Computed values

Calculations on L12 Fe3Ni with r2SCAN meta-GGA (remark: doubtful) yield an energy of mixing from Ni and Fe in the Fm-3m structure of -544.8 meV/atom.